According to r²SCAN, Mo-for-Cu substitution at the (101)[010] symmetric tilt grain boundary in the θ phase CuAl2 (solute at its minimum-energy site, area per solute 0.92 nm²) (remark: a lower structure of the clean boundary exists) has a shortest Mo-Al distance from the solute of 2.51 angstrom, a shortest Mo-Cu distance from the solute of 3.00 angstrom, a Bader partial charge of the Mo impurity atom of -2.08 e and an atomic volume of the Mo solute (Voronoi) of 15.2 Å^3.